First-principles data

Task: estimate the DD-PBE0 on HSE06 geometries result for a Zn–vacancy defect pair (Zn_Al–V_N) in 2H-aluminium nitride (charge +1, spin 1/2, about Cs symmetry, nucleus: Al with 4 N at 1.87 to 1.92 Å, 2.99 Å from the atom with the most spin, mean of 2 alike) (remark: rough, as it's sensitive to the k-mesh; the isotropic part lacks core polarization).
Answer: a_iso(²⁷Al) 10.6 MHz and ²⁷Al dipolar hyperfine coupling b (A∥ = a_iso + 2b) 0.68 MHz

Task: estimate the HSE result for Ca on Al's site next to Y on Al's site in α-Al2O3 (space group R-3c) (charge 0, spin 1/2, about C1 symmetry, nucleus: Al with 6 O at 1.81 to 1.98 Å, 1.96 Å from the atom with the most spin) (remark: the isotropic part lacks core polarization).
Answer: a_iso(²⁷Al) -16.8 MHz and ²⁷Al dipolar hyperfine coupling b (A∥ = a_iso + 2b) -0.52 MHz